Computed values

With SCAN, we obtain for a neutral O vacancy (site 2 of 2) in tetragonal HfZrSi2O8 in I-4m2 (36-atom cell, from the pure elements) (remark: doubtful: it includes the strain energy of another functional's geometry) a formation energy E_f of 6.20 eV.
With PBEsol, we obtain for tetragonal AgInSe2(1 0 0) surface in P4/nmm (3.9 Å film) an E_vac − EF of 4.35 eV.
Calculations on a free-standing 2D crystal of orthorhombic MnFePBr in Pmm2 (1 layer) with rVV10 yield a cleavage energy Ecl of 0.54 J/m2.
With r2SCAN+rVV10, we obtain for a Sn-for-Hf substitution in epsilon-HfH2 in I4/mmm (1 in 16) (remark: doubtful: it includes the strain energy of another functional's geometry) a substitution energy of 4.49 eV.